First-principles data

Formula; Symmetry; System; Functional; Remark; Result
amorphous MoO3 with 4.1 OH per nm² (a model of molybdenum's native oxide); -; "reaction O-[C3H9Si]* + MoO2Cl2 → O-MoOCl2(O[C3H9Si])* at a full inhibitor layer of (dimethylamino)trimethylsilane (bound by SiMe3(NMe2) + H* → SiC3H9* + C2H7N; 2.7 per nm²), 1.46 nm² cell, gas at 10 Pa"; transition-state theory on rev-vdW-DF2//r2SCAN+rVV10; "not checked against measurements; from a constrained structure, not a true saddle; one patch of a glass that a learned potential made; the product can fall back, so it assumes a further step that takes 1 s; with estimated vibrations"; "log10 of the net rate per site in s⁻¹ at 250 °C, for this reaction in the absence of competing ones -13.2; log10 of the net rate per site in s⁻¹ at 400 °C, for this reaction in the absence of competing ones -13.4; log10 of the net rate per site in s⁻¹ at 550 °C, for this reaction in the absence of competing ones -13.6"
HBr* dissociation into Br* and H* on N-covered Mo(110) (8.0 N atoms nm⁻²); -; 1.12 nm² cell; harmonic transition-state theory on rev-vdW-DF2; "this method missed its lab check on clean surfaces' barriers; the layer rearranges into a higher form than its reference, and a lower one may exist; the barrier may be far too high, as the top wasn't joined to the reactant; no saddle, as the path falls straight to the products"; "log10(kf/s⁻¹) at 200 °C 8.1; log10(kf/s⁻¹) at 300 °C 9.1; log10(kf/s⁻¹) at 400 °C 9.7; base-10 logarithm of the per-site reverse rate constant in s⁻¹ at 300 °C and unit coverages -0.8"
N on O's site in amorphous InGaZnO4 of low density (5.53 g/cm³); -; at an O site originally bonded to Ga at 1.86 Å, Zn at 1.96 Å, In at 2.11 Å, Fermi level at the conduction band minimum, against ½N2 and ½O2; HSE06; "a learned potential made the glass; not checked against measurements, and a related check on crystals missed; one site in one model"; "formation energy of the defect in the +1 charge state 5.38 eV; formation energy of the defect in the -1 charge state 3.63 eV"
gas-phase ion-pair formation e⁻ + SnH2(py) → SnH(py)⁺ + H⁻ + e⁻; -; py: pyridine; r2SCAN-D4//ωB97X-D3(BJ); not checked against measurements; minimum energy thermochemically required for the reaction at 0 K 7.75 eV
tungsten silicide; I4/mmm; vacancy on the Si sublattice at the (110)-plane stacking fault, with a shift of 1/4[1-11]; RPBE on r2SCAN geometries; not checked against measurements; E_seg at the site nearest the fault plane, negative for binding -0.707 eV
contact between two (010) faces of CuAl in the C2/m structure separated by 7.4 chlorine atoms per square nanometre; -; listed from the bottom up, close-packed rows parallel; RPBE; "the same calculation in r2SCAN missed its lab check; an idealized interface; the parted faces rebuild; a small or negative work is unsure; a lower structure may exist"; minimum work of separation -0.07 J/m²
Ta_Al defect 2.4 Å below the Al(111) surface; -; -; r2SCAN+rVV10 on rescaled rev-vdW-DF2 geometries; the same calculation in rev-vdW-DF2 missed its lab check on pure metals; "substitutional formation energy E_form (Ta supplied by solid tantalum, Al removed to solid aluminum) -0.62 eV; ΔE_seg (this site minus the equivalent site at 4.7 Å depth) 0.33 eV"
α-gallium mononitride; -; iridium interstitial defect (Ir(i)), net spin 1 μB at charge +2 and 0 μB at charge +1; HSE06; "one charge is never the lowest (negative U); such values missed their lab check"; "E(q = +2, Req of q = +1) − E(q = +2, Req of q = +2) 0.56 eV; HR factor, q = +2, starting at the q = +1 geometry 13; effective vibrational quantum ħΩ at charge +2 along the generalized coordinate Q between charge states +2 and +1 36 meV; E(q = +1, Req of q = +2) − E(q = +1, Req of q = +1) 0.63 eV; HR factor, q = +1, starting at the q = +2 geometry 13; effective vibrational quantum ħΩ at charge +1 along the generalized coordinate Q between charge states +2 and +1 43 meV"
loss of Cl⁻ from MoClBr4 on gas-phase electron attachment to leave neutral MoBr4; -; -; r2SCAN-D4//ωB97X-D3(BJ); not checked against measurements; minimum energy thermochemically required for the reaction at 0 K -1.57 eV
the reaction CH3C(C)C(C)CH3* + O* → CH3C(C)C(C)CH2* + OH* on Ru(0001); -; -; RPBE//rev-vdW-DF2; not checked against measurements; reaction energy relative to isolated adsorbed species, without coadsorbate interactions 0.81 eV
interstitial chlorine in amorphous indium gallium zinc oxide (In:Ga:Zn = 2:2:1); -; Fermi level at the conduction band minimum, against ½Cl2; HSE06 (relaxed in HSE06); "a learned potential made the glass; not checked against measurements"; σ(E_f) over sites, q = -1 0.56 eV
amorphous Al2O3 with 7.2 OH per nm²; -; "reaction [C5H7O2]* + Mo(MeCp)(CO)2(NO) → [C5H7O2]Mo(MeCp)(CO)(NO)* + CO (Mo(MeCp)(CO)2(NO) = dicarbonyl(methylcyclopentadienyl)(nitrosyl)molybdenum) at a full inhibitor layer of acetylacetone (enol) (bound by Hacac + OH* → C5H7O2* + H2O; 3.6 per nm²), less one molecule per cell,, 1.11 nm² cell, gas at 10 Pa"; transition-state theory on rev-vdW-DF2//r2SCAN+rVV10; "not checked against measurements; an unconfirmed saddle; one patch of a glass that a learned potential made; the slab has a lower form; with estimated vibrations"; "log10 of the net rate per site in s⁻¹ at 150 °C, for this reaction in the absence of competing ones -28.4; log10 of the net rate per site in s⁻¹ at 250 °C, for this reaction in the absence of competing ones -23.5; log10 of the net rate per site in s⁻¹ at 350 °C, for this reaction in the absence of competing ones -20.1"
fcc iridium; Fm-3m; substitutional chromium (CrIr); PBEsol; -; "solute local moment 0.0 Bohr magnetons; difference in total spin moment between the defective and perfect supercells, M(defect) − M(perfect) 0.0 Bohr magnetons"
atomic H on the bare (001) surface of monoclinic ZrO2; -; coverage 0.93 per nm²; r2SCAN+rVV10; the surface is metastable, as it has a lower form; shortest adsorbate–surface H–O distance 0.97 angstrom
amorphous Ga-Zn oxide (Ga:Zn = 1:1); -; "Zn atom (bonded to 4 O; 3.71 Å from the defect) at an O vacancy holding one H (charge +1; as H on metal; the missing O was bonded to 2 Ga and 1 Zn; nearest metals Zn at 1.9 Å, Ga at 2.1 Å, Ga at 2.2 Å, Ga at 3.2 Å and Zn at 3.2 Å)"; HSE06 on r2SCAN geometries; "such values missed their lab check; a learned potential made the glass"; zinc-67 quadrupolar coupling C_Q 21.7 MHz
an isolated pair of neutral Ar and Ga atoms; -; lowest electronic state found, the interaction energy over the bare nuclei's repulsion; scalar-relativistic r2SCAN; not checked against measurements; "interatomic screening function at 3 Å separation 1.3e-05; interatomic screening function at 3.25 Å separation -9.01e-07"
CaZn5; P6/mmm; -; r²SCAN; not checked against measurements; "a-axis ρ₀λ figure of merit in the constant-mean-free-path approximation 12.5 ×10⁻¹⁶ Ω m²; c-axis ρ₀λ figure of merit in the constant-mean-free-path approximation 11.1 ×10⁻¹⁶ Ω m²; orientation-averaged ρ₀λ figure of merit in the constant-mean-free-path approximation 12.0 ×10⁻¹⁶ Ω m²"
gaseous ZrBr(NMe2)3; -; -; PBE0-D3(BJ); -; "permanent dipole moment 3.58 D; highest occupied molecular orbital eigenvalue, ε_HOMO -6.46 eV; calculated HOMO–LUMO gap 6.06 eV; zero-point vibrational correction 643.2 kJ mol⁻¹; S⦵(298 K) 564 J/(mol K); harmonic wavenumber of the strongest infrared band 2977 1/cm"
amorphous In-Ga-Zn oxide (In:Ga:Zn = 3:1:1); -; "In atom (bonded to 6 O; 3.35 Å from the defect) at interstitial H (charge +1; as a hydroxyl; nearest metals Zn at 2.4 Å, In at 2.6 Å, Ga at 2.7 Å, In at 3.1 Å and In at 3.1 Å)"; HSE06 on r2SCAN geometries; "such values missed their lab check, which had only other elements; a learned potential made the glass"; ¹¹⁵In quadrupolar coupling constant C_Q 186 MHz
β-gallia; -; iron interstitial defect (Fe(i)), charge +1, 3 unpaired electrons, no free-carrier scattering, 1e20 defects/cm³, averaged over directions; PBEsol (partly with r2SCAN force constants) + T-matrix and Boltzmann transport; "the same calculation in r2SCAN missed its lab check on dopants that give free carriers; the defect's scattering is probably a little low; leaves out scattering by the defect's spin or reorientation; rough, as an atom is too loosely held to be harmonic"; "lattice thermal conductivity at 300 K with a boundary scattering length of 20 nm 4.92 W/(m·K); lattice thermal conductivity at 300 K with a boundary scattering length of 100 nm 7.45 W/(m·K); lattice thermal conductivity at 300 K with a boundary scattering length of 1000 nm 10.6 W/(m·K)"
Langmuir–Hinshelwood step Nb(CH3O)* + H* → Nb* + CH3OH* on Si-terminated NbSi2(10-12); -; -; harmonic transition-state theory on r2SCAN+rVV10//rev-vdW-DF2; "the same calculation in rev-vdW-DF2 missed its lab check on barriers; the surface itself rearranges; a much lower path may exist"; base-10 logarithm of the per-site reverse rate constant in s⁻¹ at 300 °C and unit coverages 6.4
Zr2NiP2; P63/mmc; r2SCAN structure; PBEsol; -; "a-axis ρ₀λ figure of merit in the constant-mean-free-path approximation 43.4 ×10⁻¹⁶ Ω m²; c-axis ρ₀λ figure of merit in the constant-mean-free-path approximation 44.8 ×10⁻¹⁶ Ω m²; ρλ product (constant mean free path, from the direction-averaged conductivity) 43.8 ×10⁻¹⁶ Ω m²"
the gas-phase dissociative ionization e⁻ + PH2(NHtBu) → PH(NHtBu)⁺ + H + 2 e⁻; -; -; r2SCAN-D4//ωB97X-D3(BJ); not checked against measurements; minimum energy thermochemically required for the reaction at 0 K 9.76 eV
reaction SiI* → I* + Si* on Si-terminated TiSi(210) (axes b < c < a); -; -; r2SCAN+rVV10//rev-vdW-DF2; not checked against measurements; reaction energy relative to isolated adsorbed species, without coadsorbate interactions -0.27 eV
the reaction CH3CH2CH3* → CH3CH2CH2* + H* on Si-terminated TaSi2(10-12); -; -; harmonic transition-state theory on RPBE//rev-vdW-DF2; -; "base-10 logarithm of the per-site reverse rate constant in s⁻¹ at 300 °C and unit coverages 1.4; log10 γ at 300 °C, γ = reaction probability per gas-surface collision -17.5"
the reaction Ni(tmeda)* → Ni* + tmeda* on δ-Ni2Si(100); -; tmeda: tetramethylethylenediamine; non-spin-polarized r2SCAN+rVV10//rev-vdW-DF2; "the same calculation in rev-vdW-DF2 missed its lab check; these minima needn't be the lowest"; "intrinsic forward barrier from the minimum immediately before the transition state 1.013 eV; reverse barrier from the local minimum just after the transition state 0.889 eV"
O adatom on Pt(111); -; -; rev-vdW-DF2; -; "q_ads (Bader) -0.70 e; ΔΦ upon adsorption (1 adsorbate per 1.29 nm²) 0.02 eV; maximum harmonic vibrational wavenumber of the adsorbate 410 1/cm"
the 180° domain wall on (31-40) in wurtzite MgSe; -; an IDB* with a kink every 3½ cells, whose step moves those kinks, at +3% biaxial strain across the polar axis; r2SCAN+rVV10; "not checked against measurements; small changes of the gap are unreliable"; "calculated Eg (of a single domain, on the supercell's k-mesh) 2.96 eV; calculated Eg (with the walls, on the supercell's k-mesh) 2.93 eV; valence-band offset relative to a single domain 0.04 eV; CBO relative to a single domain 0.00 eV"
amorphous Ga-Zn oxide (Ga:Zn = 1:2); -; "O atom (neighbours Zn at 1.98 Å (which has 4 O), Ga at 2.00 Å (3 O), Zn at 2.06 Å (4 O), Zn at 2.31 Å (4 O); 4.35 Å from the defect) at an O vacancy holding one H (charge 0; as H on metal; the missing O was bonded to 1 Ga and 3 Zn; nearest metals Zn at 1.7 Å, Zn at 1.9 Å, Zn at 2.3 Å, Ga at 2.7 Å and Zn at 3.3 Å)"; LAK on r2SCAN geometries; "a learned potential made the glass; this form is never the stable one in HSE06"; "atomic s spin population ρs in the PAW sphere 0.016 electrons; p component of the local spin magnetization in the PAW sphere 0.094 electrons"
an N vacancy near the interface of pseudomorphic Al0.5Ga0.5N on GaN(0001); -; 6.2 Å into the GaN from interface 2, the N face, (000-1), of GaN against Al0.5Ga0.5N, at a site bonded to 4 Ga; HSE06; one site in one model; "net magnetic moment (spin only) in charge state -1 0.00 Bohr magnetons; smallest Ga-Ga interatomic distance across the vacant site (charge state -1) 2.66 angstrom"
alpha-calcium difluoride; -; oxygen–hydrogen complex (O(F)–H(i)), in its lowest form at each charge; DD-r2SCAN; not checked against measurements; "relaxation volume in charge state 0 4.1 Å^3; dE_f/dε for biaxial strain in the (001) plane, tension positive, q = 0 -35 meV/%; dE_f/dε for uniaxial stress ∥ [110] (ε > 0 in tension, q = 0, min. over orientations) -22 meV/%; highest slope of formation energy vs. tensile strain among defect orientations, uniaxial stress along [110], charge 0 3 meV/%"
Al,V-codoped polar orthorhombic HfO2 (Pca2₁) with 6.25% Al and 6.25% V on the cation sites; -; stress-free, one quasi-random Hf28Al2V2O64 cell; HSE06; "not checked against measurements; the polar phase is strongly distorted"; calculated Eg (counting any defect levels) 3.64 eV